Calculated properties

[r2SCAN] Os (osmium) (P63/mmc), free-standing (0001) nanofilm (thickness 0.65 nm), 3 ML, T = 300 K, I ∥ [1-100] (remark: not checked against measurements): ballistic conductance per width (Fermi level shifted by -0.2 eV) = 10.1 G₀/nm, ballistic conductance per width (Fermi level shifted by -0.1 eV) = 11.7 G₀/nm, ballistic conductance per width (Fermi level shifted by +0.1 eV) = 12.3 G₀/nm, ballistic conductance per width (Fermi level shifted by +0.2 eV) = 12.4 G₀/nm
[RPBE on rescaled r2SCAN geometries] CuAl2 (copper dialuminide) (I4/mcm), free-standing (110) nanofilm (thickness 0.57 nm), [1-1-1] transport at 300 K, 5-atomic-layer slab with two Al-terminated surfaces, each cleaved 1.35 Å above the underlying Al layer, top side carrying an ordered Cl adlayer of 4.9 × 10¹⁴ atoms/cm² (remark: not checked against measurements): ballistic conductance per width = 5.85 G₀/nm, ballistic conductance per cross-sectional area = 0.787 ×10¹⁵ S/m², ratio to the bulk's ballistic conductance per area = 0.810, ratio to the bulk's conductivity (at the same constant relaxation time) = 0.575, ratio to the clean film's ballistic conductance (along the same crystal direction) = 0.751
[RPBE on rescaled PBEsol geometries] Co (cobalt) (P63/mmc), free-standing (11-20) nanofilm (thickness 0.49 nm), 4 ML, T = 300 K, I ∥ [1-100] (remark: not checked against measurements): ballistic conductance per width (Fermi level shifted by -0.2 eV) = 6.56 G₀/nm, ballistic conductance per width (Fermi level shifted by -0.1 eV) = 6.57 G₀/nm, ballistic conductance per width (Fermi level shifted by +0.1 eV) = 7.67 G₀/nm, ballistic conductance per width (Fermi level shifted by +0.2 eV) = 6.94 G₀/nm
[r2SCAN] NiAl (nickel monoaluminide) (Pm-3m), free-standing (110) nanofilm (thickness 0.61 nm), 3 atomic planes, ordered array of 8.6 F adatoms per nm² on the upper surface, at 300 K, current flow in the [1-10] direction (remark: not checked against measurements): ballistic conductance per width = 6.97 G₀/nm, ballistic conductance per cross-sectional area = 0.890 ×10¹⁵ S/m², ratio to the bulk's ballistic conductance per area = 0.865, ratio to the bulk's conductivity (at the same constant relaxation time) = 0.689, ratio to the clean film's ballistic conductance (along the same crystal direction) = 1.04
[PBEsol on rescaled r2SCAN geometries] NiSi (nickel monosilicide) (Pnma), free-standing (100) nanofilm (thickness 0.77 nm), 12 atomic layers thick, terminated on each side by Si 0.87 Å above the next Ni plane before relaxation, ordered top-side Cl adsorption at 5.4×10¹⁴ atoms/cm², [010] transport at 300 K (remark: not checked against measurements): ballistic conductance per width = 5.67 G₀/nm, ballistic conductance per cross-sectional area = 0.574 ×10¹⁵ S/m², ratio to the bulk's ballistic conductance per area = 0.994, ratio to the bulk's conductivity (at the same constant relaxation time) = 0.603, ratio to the clean film's ballistic conductance (along the same crystal direction) = 0.869
[PBEsol on rescaled r2SCAN geometries] Mo (molybdenum) (Im-3m), free-standing (110) nanofilm (thickness 0.67 nm), 3 ML, T = 300 K, I ∥ [1-1-1] (remark: not checked against measurements): ballistic conductance per width = 14.1 G₀/nm, ballistic conductance per cross-sectional area = 1.64 ×10¹⁵ S/m², ratio to the bulk's ballistic conductance per area = 1.27, ratio to the bulk's conductivity (at the same constant relaxation time) = 1.04
[PBEsol + non-self-consistent spin-orbit coupling on rescaled r2SCAN geometries] RuSi (ruthenium monosilicide) (Pm-3m), free-standing (110) nanofilm (thickness 0.62 nm), 3 ML, T = 300 K, I ∥ [1-10] (remark: not checked against measurements): ballistic conductance per width = 6.32 G₀/nm, ballistic conductance per cross-sectional area = 0.793 ×10¹⁵ S/m², ratio to the bulk's ballistic conductance per area = 1.84, ratio to the bulk's conductivity (at the same constant relaxation time) = 1.09
[r2SCAN] Al3Ti (I4/mmm), free-standing 0.46 nm thick (112) film, D022 structure, 2 atomic layers, 300 K, current along [1-10] (remark: not checked against measurements; magnetic here, unlike the bulk, perhaps spuriously; functionals differ widely on its moments): ballistic conductance per width = 1.95 G₀/nm, ballistic conductance per cross-sectional area = 0.330 ×10¹⁵ S/m², ratio to the bulk's ballistic conductance per area = 0.669, ratio to the bulk's conductivity (at the same constant relaxation time) = 0.417, share of the ballistic conductance in the better-conducting spin channel = 50 %
[r2SCAN] Ta (Im-3m), free-standing 1.87 nm thick (110) film, 8 atomic layers, 300 K, current along [001] (remark: not checked against measurements): ballistic conductance per width (Fermi level shifted by -0.2 eV) = 41.9 G₀/nm, ballistic conductance per width (Fermi level shifted by -0.1 eV) = 41.0 G₀/nm, ballistic conductance per width (Fermi level shifted by +0.1 eV) = 37.8 G₀/nm, ballistic conductance per width (Fermi level shifted by +0.2 eV) = 35.0 G₀/nm
[RPBE on rescaled r2SCAN geometries] TiSi2 (titanium disilicide) (Fddd), free-standing (001) nanofilm (thickness 1.7 nm), a < b < c setting, 8 atomic layers thick, ordered H adlayer on the top surface at 5.1 atoms/nm², T = 300 K, transport along [100] (remark: not checked against measurements): ballistic conductance per width (Fermi level shifted by -0.2 eV) = 12.2 G₀/nm, ballistic conductance per width (Fermi level shifted by -0.1 eV) = 11.1 G₀/nm, ballistic conductance per width (Fermi level shifted by +0.1 eV) = 11.0 G₀/nm, ballistic conductance per width (Fermi level shifted by +0.2 eV) = 11.8 G₀/nm
[r2SCAN] CoSi2 (cobalt disilicide) (Fm-3m), free-standing (110) nanofilm (thickness 0.38 nm), 2 ML, T = 300 K, I ∥ [001] (remark: not checked against measurements): ballistic conductance per width (Fermi level shifted by -0.2 eV) = 3.58 G₀/nm, ballistic conductance per width (Fermi level shifted by -0.1 eV) = 3.37 G₀/nm, ballistic conductance per width (Fermi level shifted by +0.1 eV) = 2.72 G₀/nm, ballistic conductance per width (Fermi level shifted by +0.2 eV) = 2.55 G₀/nm
[PBEsol on rescaled r2SCAN geometries] W (tungsten) (Im-3m), free-standing (100) nanofilm (thickness 1.11 nm), 7 ML, T = 300 K, I ∥ [011] (remark: not checked against measurements; the relaxation wasn't fully converged; functionals differ widely on its moments): ballistic conductance per width = 13.7 G₀/nm, ballistic conductance per cross-sectional area = 0.960 ×10¹⁵ S/m², ratio to the bulk's ballistic conductance per area = 1.06, ratio to the bulk's conductivity (at the same constant relaxation time) = 0.512
[PBEsol on rescaled r2SCAN geometries] TiSi (Pnma), free-standing 0.33 nm thick (100) film, 4 atomic layers, both faces Ti-terminated and cut 0.86 Å above the next Si layer, 300 K, current along [001] (remark: not checked against measurements; very sensitive to the Fermi level): ballistic conductance per width = 0.797 G₀/nm, ballistic conductance per cross-sectional area = 0.191 ×10¹⁵ S/m², ratio to the bulk's ballistic conductance per area = 0.777, ratio to the bulk's conductivity (at the same constant relaxation time) = 0.418
[r2SCAN] Al (aluminum) (Fm-3m), free-standing (110) nanofilm (thickness 0.71 nm), 5 ML, T = 300 K, I ∥ [1-10] (remark: not checked against measurements): ballistic conductance per width = 12.2 G₀/nm, ballistic conductance per cross-sectional area = 1.34 ×10¹⁵ S/m², ratio to the bulk's ballistic conductance per area = 0.974, ratio to the bulk's conductivity (at the same constant relaxation time) = 0.928
[r2SCAN] TaN (tantalum mononitride) (P-6m2), free-standing (11-20) nanofilm (thickness 0.73 nm), 5 ML, T = 300 K, I ∥ [0001] (remark: not checked against measurements; magnetic here, unlike the bulk, perhaps spuriously; functionals differ widely on its moments; very sensitive to the Fermi level): ballistic conductance per width (Fermi level shifted by -0.2 eV) = 4.66 G₀/nm, ballistic conductance per width (Fermi level shifted by -0.1 eV) = 5.29 G₀/nm, ballistic conductance per width (Fermi level shifted by +0.1 eV) = 5.30 G₀/nm, ballistic conductance per width (Fermi level shifted by +0.2 eV) = 4.16 G₀/nm
[PBEsol on rescaled r2SCAN geometries] Rh (Fm-3m), free-standing 2.28 nm thick (100) film, 12 atomic layers, 300 K, current along [001] (remark: not checked against measurements): ballistic conductance per width (Fermi level shifted by -0.2 eV) = 54.6 G₀/nm, ballistic conductance per width (Fermi level shifted by -0.1 eV) = 55.8 G₀/nm, ballistic conductance per width (Fermi level shifted by +0.1 eV) = 55.1 G₀/nm, ballistic conductance per width (Fermi level shifted by +0.2 eV) = 56.3 G₀/nm
[PBEsol on rescaled r2SCAN geometries] Al3Sc (scandium trialuminide) (Pm-3m), free-standing (111) nanofilm (thickness 1.18 nm), 5 atomic planes, ordered array of 3.5 H adatoms per nm² on the upper surface, at 300 K, current flow in the [10-1] direction (remark: not checked against measurements): ballistic conductance per width (Fermi level shifted by -0.2 eV) = 5.20 G₀/nm, ballistic conductance per width (Fermi level shifted by -0.1 eV) = 4.70 G₀/nm, ballistic conductance per width (Fermi level shifted by +0.1 eV) = 5.48 G₀/nm, ballistic conductance per width (Fermi level shifted by +0.2 eV) = 5.44 G₀/nm
[PBEsol on rescaled r2SCAN geometries] Nb (Im-3m), free-standing 0.66 nm thick (100) film, 4 atomic layers, 300 K, current along [011] (remark: not checked against measurements; functionals differ widely on its moments): ballistic conductance per width = 11.0 G₀/nm, ballistic conductance per cross-sectional area = 1.29 ×10¹⁵ S/m², ratio to the bulk's ballistic conductance per area = 0.675, ratio to the bulk's conductivity (at the same constant relaxation time) = 0.380, share of the ballistic conductance in the majority spin channel = 50 %
[r2SCAN] NbSi2 (niobium disilicide) (P6222), free-standing (0001) nanofilm (thickness 0.88 nm), 4 ML, T = 300 K, I ∥ [10-10] (remark: not checked against measurements): ballistic conductance per width = 6.95 G₀/nm, ballistic conductance per cross-sectional area = 0.613 ×10¹⁵ S/m², ratio to the bulk's ballistic conductance per area = 1.78, ratio to the bulk's conductivity (at the same constant relaxation time) = 1.53
[RPBE on rescaled r2SCAN geometries] Ru (ruthenium metal) (P63/mmc), free-standing (0001) nanofilm (thickness 1.71 nm), 8 atomic planes, ordered array of 7.9 N adatoms per nm² on the upper surface, at 300 K, current flow in the [1-100] direction (remark: not checked against measurements): ballistic conductance per width = 28.4 G₀/nm, ballistic conductance per cross-sectional area = 1.28 ×10¹⁵ S/m², ratio to the bulk's ballistic conductance per area = 0.923, ratio to the bulk's conductivity (at the same constant relaxation time) = 0.644, ratio to the clean film's ballistic conductance (along the same crystal direction) = 0.867
[PBEsol on rescaled r2SCAN geometries] RhAl (rhodium aluminide) (Pm-3m), free-standing (111) nanofilm (thickness 1.8 nm), 21 atomic layers, Al-terminated on both sides, T = 300 K, transport along [10-1] (remark: not checked against measurements): ballistic conductance per width = 10.6 G₀/nm, ballistic conductance per cross-sectional area = 0.454 ×10¹⁵ S/m², ratio to the bulk's ballistic conductance per area = 1.07, ratio to the bulk's conductivity (at the same constant relaxation time) = 0.788
[RPBE on rescaled r2SCAN geometries] NiSi2 (nickel disilicide) (Fm-3m), free-standing (110) nanofilm (thickness 0.76 nm), 4 ML, T = 300 K, I ∥ [1-10] (remark: not checked against measurements): ballistic conductance per width (Fermi level shifted by -0.2 eV) = 4.17 G₀/nm, ballistic conductance per width (Fermi level shifted by -0.1 eV) = 4.42 G₀/nm, ballistic conductance per width (Fermi level shifted by +0.1 eV) = 4.91 G₀/nm, ballistic conductance per width (Fermi level shifted by +0.2 eV) = 5.12 G₀/nm
[r2SCAN] PtAl (P213), free-standing 0.73 nm thick (100) film, 6 atomic layers, both faces Al/Pt-terminated and cut 0.92 Å above the next Al/Pt layer, 300 K, current along the more conductive in-plane <100> axis (remark: not checked against measurements): ballistic conductance per width (Fermi level shifted by -0.2 eV) = 4.84 G₀/nm, ballistic conductance per width (Fermi level shifted by -0.1 eV) = 4.86 G₀/nm, ballistic conductance per width (Fermi level shifted by +0.1 eV) = 4.16 G₀/nm, ballistic conductance per width (Fermi level shifted by +0.2 eV) = 4.05 G₀/nm
[RPBE on rescaled r2SCAN geometries] NbAs (I41md), free-standing 0.69 nm thick (100) film, 4 atomic layers, with 2.4 H atoms/nm² adsorbed in an ordered layer on the top face, 300 K, current along [010] (remark: not checked against measurements; a slightly lower magnetic state may exist): ballistic conductance per width = 3.49 G₀/nm, ballistic conductance per cross-sectional area = 0.387 ×10¹⁵ S/m², ratio to the bulk's ballistic conductance per area = 7.23, ratio to the bulk's conductivity (at the same constant relaxation time) = 3.35